wurtzite AlN [P63mc], V_Al-Zr_Al, charge 0, spin 1, about Cs symmetry, nucleus: N with 4 Al at 1.88 to 1.90 Å, 2.91 Å from the atom with the most spin, mean of 2 alike by r2SCAN on HSE06 geometries (remark: in a test radical the isotropic part was over 25% off the all-electron value) → ¹⁴N isotropic hyperfine coupling constant 2.24 MHz, ¹⁴N anisotropic hyperfine constant b (A∥ = a + 2b) 1.08 MHz
BN [F-43m], Cr_B center, charge -1, spin 2, about Cs symmetry, nucleus: N with 3 B at 1.50 to 1.51 Å and 1 Cr at 1.84 Å, 1.84 Å from the atom with the most spin by DD-PBE0 on HSE06 geometries → ¹⁴N isotropic hyperfine coupling constant -2.98 MHz, ¹⁴N anisotropic hyperfine constant b (A∥ = a + 2b) -0.41 MHz, ¹⁴N nuclear quadrupole coupling constant -1.89 MHz, integrated spin magnetization in the atom's Voronoi volume 0.027 electrons
wurtzite GaN, Os_Ga center, charge +3, spin 1, about C3v symmetry, nucleus: N with 1 Os at 1.88 Å and 3 Ga at 2.08 Å, 1.88 Å from the atom with the most spin by PBEsol on HSE06 geometries → ¹⁴N isotropic hyperfine coupling constant 0.71 MHz, ¹⁴N anisotropic hyperfine constant b (A∥ = a + 2b) -2.22 MHz, ¹⁴N nuclear quadrupole coupling constant 0.95 MHz, integrated spin magnetization in the atom's Voronoi volume 0.171 electrons